[r2SCAN] LaAuZn₂In [I4̄m2], lead substituting for indium, 1 out of 5: unit-cell edge length a = 4.428 angstrom, lattice parameter c = 11.01 angstrom, doped-site bond distance d_avg, averaged over the 4 nearest neighbours = 2.740 angstrom, atomic volume change ΔΩ/Ω_0 = 0.708 %
[r2SCAN] CdSb₂ [I4₁22], tellurium substituting for antimony, 1 out of 16: unit-cell edge length a = 8.694 angstrom, lattice parameter c = 5.168 angstrom, doped-site bond distance d_avg, averaged over the 4 nearest neighbours = 2.984 angstrom, atomic volume change ΔΩ/Ω_0 = 1.339 %
[HSE06] HfGe₃O₈ [P2/m], silicon substituting for germanium (site 2 of 2), 1 out of 12: unit-cell edge length a = 4.489 angstrom, length of lattice vector b = 2.948 angstrom, lattice parameter c = 9.043 angstrom, doped-site bond distance d_avg, averaged over the 6 nearest neighbours = 1.822 angstrom, atomic volume change ΔΩ/Ω_0 = -1.029 %
[r2SCAN] Cd₃Zn₂S₅ [C2]: unit-cell edge length a = 12.60 angstrom, length of lattice vector b = 5.690 angstrom, lattice parameter c = 8.919 angstrom, angle β between the conventional lattice vectors a and c = 134.4 deg